Computed values

Calculations on Sc₂CuAgSn₂S₆ (space group Cm) with r2SCAN (remark: doubtful: the cell and its end members may not have kept one structure) yield an E_mix (ref. ScCuSnS₃ and ScAgSnS₃, both Cmc21) of 17.89 meV per atom.